DFT results

Pb7SnTe8 in Fm-3m, (311) surface, ending in half a plane of Pb over half a plane of Te, PbSn (out of Pb3Sn) and 4 Te, from the bulk band edges
functional: r2SCAN+rVV10
ionization potential: 4.10 eV

ordered CuInTe1.5S0.5 (20-1) in C2, top layer Te, then In, Te and In, from the bulk band edges
functional: HSE06
ionization potential: 5.16 eV

Rb3Au3Sb2 in R-3m, (01-12) surface, ending in half a plane of RbAu over Rb, from the bulk band edges
functional: r2SCAN+rVV10
ionization potential: 2.94 eV

TlBi2Cl7 (10-1) in P-1, top layer Cl, then Cl and 3 Cl, from the bulk band edges
functional: HSE06
ionization potential: 7.86 eV

SrMgB2O5 (10-1) in P21/c, top layer O, then half a plane of B4O4, O, O and Mg, from the bulk band edges
functional: r2SCAN
ionization potential: 7.10 eV

YNb3S6 (10-11) in P63/mcm, top layer Nb, then S, S, Nb, S and Y, from the bulk band edges
functional: r2SCAN
ionization potential: 3.85 eV

NH4In(HPO3)2 in P63mc, (10-10) surface, ending in O over HP (out of NH2InP), 2 O, 2 H, NHIn (out of NH2InP), O, 2 O, H and H2P2, from the bulk band edges
functional: r2SCAN+rVV10
ionization potential: 8.66 eV

Sr2GeO4 in P21/c, (010) surface, ending in half a plane of Sr over O, from the bulk band edges
functional: HSE06
ionization potential: 5.50 eV

takedaite (Ca3(BO3)2), (01-12)-oriented surface, top layer O, then Ca, from the bulk band edges
functional: r2SCAN
ionization potential: 5.89 eV

Ho2Sn2O7 pyrochlore (110), top layer half a plane of O, then half a plane of HoSn, half a plane of O and HoSnO3, from the bulk band edges
functional: r2SCAN
remark: 4f levels left out
ionization potential: 6.50 eV

Ga2SnO4 (100) in Ama2, top layer half a plane of SnO, then O, from the bulk band edges
functional: HSE06
ionization potential: 7.18 eV

Sr2Co(BO3)2 in C2/m, (001) surface, ending in Sr over 2 O, from the bulk band edges
functional: HSE06
ionization potential: 4.56 eV